Computed values

With r²SCAN, we obtain for Ta at a Cu site of the [001] Σ5 (310) symmetric tilt grain boundary in θ-CuAl$_{2}$ (substituting for Cu on the boundary plane, one solute atom per 0.91 nm²) (remark: not checked against measurements; a lower, rearranged form isn't counted) a segregation energy from substitutional solution in the CuAl$_{2}$ bulk (negative when the solute is bound) of -0.31 eV. With r²SCAN, we obtain for Co substituting for Cu at the coincidence interface of Al-terminated θ-CuAl2(001) with Ti(0001) (substituting for Cu 2.2 Å from the interface plane, one solute atom per 1.08 nm², matched at 3:15 surface cells, rotated by 15°, Ti strained by 0.1% and -3.6%) (remark: not checked against measurements; an idealized interface, with no sites tried inside the Ti; the partner has distorted; the host has moments that may be an artifact; the interface was relaxed in a higher electronic state) a segregation energy from substitutional solution in the CuAl$_{2}$ bulk (negative when the solute is bound) of 0.13 eV.